orthorhombic SrCu<sub>2</sub>SnSe<sub>4</sub> (#23); r²SCAN and r²SCAN+rVV10 (remark: has imaginary modes); high-frequency dielectric constant 8.03; refractive index n 2.83; refractive index anisotropy (Δn) 0.413; optical reflectivity at photon energies below E<sub>g</sub> 0.229; electronic part of the polarisability (α<sub>el</sub>) 33.4 Å³ per formula unit; maximum polar-mode LO frequency ω<sub>LO</sub> 272 1/cm
orthorhombic-I ZrO<sub>2</sub> (#61), conduction electrons; HSE06 + SOC; S (900 K, doping 1e+18 cm⁻³) -769 μV K⁻¹; S (900 K, doping 1e+19 cm⁻³) -571 μV K⁻¹; S (900 K, doping 1e+20 cm⁻³) -373 μV K⁻¹; S (900 K, doping 1e+21 cm⁻³) -180 μV K⁻¹